Computed values

Ta₂NbWSe₈ [Pmm2, No. 25], Bi_Se defect (next to 1 Ta and 2 W), substitution level 1/16
functional: HSE06
density of states within about 0.4 eV of the Fermi level: 0.425 states/eV per atom